DFT results

We ran HSE06 on orthorhombic Sr<sub>3</sub>InO (No. 51) and found that its electronic DOS in a window of about ±0.4 eV centered on the Fermi energy is 0.432 states/eV per atom.
When a neutral vacancy on the molybdenum sublattice in tetragonal Ti<sub>2</sub>MoAl (No. 123) (32-atom supercell) is calculated with HISS, the electronic DOS in a window of about ±0.4 eV centered on the Fermi energy is 0.481 states/eV per atom.
When trigonal Ti<sub>10</sub>Ga<sub>6</sub>C (No. 162) is calculated with PBEsol, the electronic DOS in a window of about ±0.4 eV centered on the Fermi energy is 0.921 states/eV per atom, the Hill-averaged shear modulus G<sub>H</sub> is 76.02 GPa, the E<sub>Hill</sub> is 191.5 GPa, the C<sub>11</sub> is 249.9 GPa, the C<sub>12</sub> is 100.6 GPa and the C<sub>13</sub> is 81.22 GPa.
We ran LDA+SOC on an yttrium-for-scandium substitution in cubic ScAu<sub>2</sub>Zn (No. 225) (on 1 of 8 sublattice sites) and found that its electronic DOS in a window of about ±0.4 eV centered on the Fermi energy is 0.439 states/eV per atom.